First-principles data

[r2SCAN+rVV10] Fm-3m Pb(100) on I4/mcm Nb5Ge3(110): W_sep = 2.24 J/m², shortest nearest-neighbor distance across the interface = 2.94 Å, contact potential difference V_CPD = -0.103 eV
[r2SCAN+rVV10] fcc Cu (100) with a cubic FeNi3 (100) overlayer, lattice match 2: W_sep = 4.79 J/m², shortest nearest-neighbor distance across the interface = 2.49 Å, contact potential difference V_CPD = 0.128 eV
[r2SCAN+rVV10] perovskite CaSnO3 (010) with a cubic NaCl (100) overlayer: W_sep = 1.16 J/m², shortest nearest-neighbor distance across the interface = 2.30 Å, potential step due to the interface dipole = -0.611 eV
[r2SCAN+rVV10] cubic BaTe (100) with a cubic KCl (100) overlayer: W_sep = 0.246 J/m², shortest nearest-neighbor distance across the interface = 3.41 Å, potential step due to the interface dipole = -0.523 eV
[r2SCAN+rVV10] cubic PbS (100) with a hexagonal YCuO2 (11-22) overlayer: W_sep = 1.33 J/m², shortest nearest-neighbor distance across the interface = 2.19 Å, potential step due to the interface dipole = 0.243 eV
[r2SCAN+rVV10] tetragonal TiAl (001) with a cubic Ir (100) overlayer, lattice match 4: W_sep = 7.83 J/m², shortest nearest-neighbor distance across the interface = 2.63 Å, contact potential difference V_CPD = 1.01 eV
[r2SCAN+rVV10] Pnma LaCrO3(001) on Fd-3m Si(110): W_sep = 2.09 J/m², shortest nearest-neighbor distance across the interface = 1.72 Å, potential step due to the interface dipole = -1.38 eV
[r2SCAN+rVV10] chalcopyrite AgAlTe2 (103) with a hexagonal MoS2 (0001) overlayer: W_sep = 0.231 J/m², shortest nearest-neighbor distance across the interface = 2.66 Å, potential step due to the interface dipole = -0.208 eV